DFT results

MoZn₇ (Fm3̄m, #225) was studied in r2SCAN, where its λ⟨ω²⟩ (r2SCAN) equals 91 meV² and its α²F-weighted log-average phonon energy from r2SCAN equals 14.9 meV.